{"compound": "CoNiPdRu", "space_group": "#47", "method": "PET-OMat-S (machine-learned potential)", "lowest optical-branch frequency at the BZ center (negative for an imaginary mode) [cm⁻¹]": 120.5}
{"compound": "Co2NiSi6", "space_group": "P-3m1", "system": "-3.6% biaxial strain in the (0001) plane, other dimensions held", "method": "PBEsol", "lowest optical-branch frequency at the BZ center (negative for an imaginary mode) [cm⁻¹]": 121.9}
{"compound": "Cd2MgS2Se", "space_group": "#156", "system": "-1.6% biaxial strain in the (11-20) plane", "method": "PBEsol", "lowest optical-branch frequency at the BZ center (negative for an imaginary mode) [cm⁻¹]": 31.54}
{"compound": "InP", "space_group": "#186", "system": "on the lattice of InAs", "method": "MACE-MPA-0 (machine-learned potential)", "lowest optical-branch frequency at the BZ center (negative for an imaginary mode) [cm⁻¹]": 64.08}
{"compound": "ordered CuSe0.5Te0.5", "space_group": "#187", "system": "-1.6% uniaxial strain along [0001]", "method": "LDA", "lowest optical-branch frequency at the BZ center (negative for an imaginary mode) [cm⁻¹]": 94.40}
{"compound": "ScGa2AlN4", "space_group": "Cmmm", "method": "PBEsol", "lowest optical-branch frequency at the BZ center (negative for an imaginary mode) [cm⁻¹]": 140.5}
{"compound": "Cu2O", "space_group": "#224", "system": "+4.5% shear strain between [001] and [110]", "method": "revPBE", "lowest optical-branch frequency at the BZ center (negative for an imaginary mode) [cm⁻¹]": 74.15}
{"compound": "R8 Si", "space_group": "#148", "system": "+1% biaxial strain in the (0001) plane", "method": "PET-MAD-S 1.6 (machine-learned potential)", "lowest optical-branch frequency at the BZ center (negative for an imaginary mode) [cm⁻¹]": 147.1}
{"compound": "1T-TiS2", "space_group": "P-3m1", "system": "+1% biaxial strain in the (0001) plane", "method": "rev-vdW-DF2", "lowest optical-branch frequency at the BZ center (negative for an imaginary mode) [cm⁻¹]": 147.7}
{"compound": "β-N4Sn3", "space_group": "#176", "method": "PBEsol", "lowest optical-branch frequency at the BZ center (negative for an imaginary mode) [cm⁻¹]": 34.43}
{"compound": "cubic AlBiO3", "system": "at 8 GPa", "method": "PBEsol", "lowest optical-branch frequency at the BZ center (negative for an imaginary mode) [cm⁻¹]": -148.3, "one-third of the trace of the high-frequency dielectric tensor": 8.013, "direction-averaged n(0)": 2.831, "birefringence Δn (n_e − n_o)": 0.000}
{"compound": "SeSnTe", "system": "two-dimensional (2D) nanosheet", "method": "PBEsol", "lowest optical-branch frequency at the BZ center (negative for an imaginary mode) [cm⁻¹]": 80.06}
{"compound": "Bi2Cr3Fe3", "space_group": "#187", "method": "MACE-MPA-0 (machine-learned potential)", "lowest optical-branch frequency at the BZ center (negative for an imaginary mode) [cm⁻¹]": 53.18}
{"compound": "As2GaK2Na", "space_group": "#72", "method": "PBEsol", "lowest optical-branch frequency at the BZ center (negative for an imaginary mode) [cm⁻¹]": 72.57}
{"compound": "PbSc2Te4", "system": "two-dimensional (2D) nanosheet", "method": "PET-MAD-S 1.6 (machine-learned potential)", "lowest optical-branch frequency at the BZ center (negative for an imaginary mode) [cm⁻¹]": 34.19}
{"compound": "ScHfCu2", "space_group": "P4/mmm", "system": "+1% uniaxial strain along [100], other dimensions held", "method": "MACE-MPA-0 (machine-learned potential)", "lowest optical-branch frequency at the BZ center (negative for an imaginary mode) [cm⁻¹]": 94.30}
{"compound": "PbS2Zn", "space_group": "#166", "method": "PET-OMat-S (machine-learned potential)", "lowest optical-branch frequency at the BZ center (negative for an imaginary mode) [cm⁻¹]": -69.47}
{"compound": "O2Ti", "space_group": "#181", "method": "PBEsol", "lowest optical-branch frequency at the BZ center (negative for an imaginary mode) [cm⁻¹]": 11.87, "one-third of the trace of the high-frequency dielectric tensor": 3.663, "direction-averaged n(0)": 1.914, "birefringence Δn (n_e − n_o)": 0.036, "experiment": "O2Ti (phase not stated): refractive index 2.584 (single crystal); O2Ti (rutile, P42/mnm): electronic permittivity 7.33 (low temperature), size of the birefringence 0.279 (single crystal, at 650 nm)"}
{"compound": "ordered Sn0.5Ge0.5", "space_group": "#12", "system": "+3% biaxial strain in the (010) plane", "method": "PBEsol", "lowest optical-branch frequency at the BZ center (negative for an imaginary mode) [cm⁻¹]": 50.13}
{"compound": "MoTe2", "system": "two-dimensional (2D) nanosheet", "method": "MS2", "lowest optical-branch frequency at the BZ center (negative for an imaginary mode) [cm⁻¹]": 119.5}
{"compound": "SSeSn4Te2", "space_group": "#6", "method": "rVV10", "lowest optical-branch frequency at the BZ center (negative for an imaginary mode) [cm⁻¹]": 21.85}
{"compound": "Al4LaTi", "space_group": "#191", "system": "+1.5% uniaxial strain along [11-20]", "method": "PBEsol", "lowest optical-branch frequency at the BZ center (negative for an imaginary mode) [cm⁻¹]": 120.8}
{"compound": "Hf5N6W", "space_group": "#123", "method": "MACE-MPA-0 (machine-learned potential)", "lowest optical-branch frequency at the BZ center (negative for an imaginary mode) [cm⁻¹]": 32.60}
{"compound": "AgF2H", "space_group": "#166", "method": "RPBE", "lowest optical-branch frequency at the BZ center (negative for an imaginary mode) [cm⁻¹]": 74.96}
{"compound": "Cl3Cr", "system": "two-dimensional (2D) nanosheet, -1.5% biaxial strain in its plane", "method": "PBEsol", "lowest optical-branch frequency at the BZ center (negative for an imaginary mode) [cm⁻¹]": 109.0}
{"compound": "Sr2VMnO6", "space_group": "P4/mmm", "method": "CHGNet 0.3.0 (machine-learned potential)", "lowest optical-branch frequency at the BZ center (negative for an imaginary mode) [cm⁻¹]": -83.64}
{"compound": "ordered Mg0.5Cd0.5Te", "space_group": "#115", "system": "-2.4% uniaxial strain along [001]", "method": "PBE+D3(BJ)", "lowest optical-branch frequency at the BZ center (negative for an imaginary mode) [cm⁻¹]": 37.19}
{"compound": "double perovskite AgCs2F6In", "method": "PBEsol", "lowest optical-branch frequency at the BZ center (negative for an imaginary mode) [cm⁻¹]": 56.64}
{"compound": "BiScSe2Te", "space_group": "R3m", "method": "PBE+D3(BJ)", "lowest optical-branch frequency at the BZ center (negative for an imaginary mode) [cm⁻¹]": 51.55}
{"compound": "CaPb2Sb2", "space_group": "#164", "method": "PET-MAD-S 1.6 (machine-learned potential)", "lowest optical-branch frequency at the BZ center (negative for an imaginary mode) [cm⁻¹]": 44.12}
{"compound": "GeHf2O8W", "space_group": "#3", "method": "PET-OMat-S (machine-learned potential)", "lowest optical-branch frequency at the BZ center (negative for an imaginary mode) [cm⁻¹]": 63.43}
{"compound": "rock-salt PbTe", "space_group": "#225", "system": "-0.5% biaxial strain in the (001) plane", "method": "PBEsol", "lowest optical-branch frequency at the BZ center (negative for an imaginary mode) [cm⁻¹]": 44.19}